DFT results

CrB4 (Immm)
functional: r2SCAN
calculated VBM–CBM gap: 0.00 eV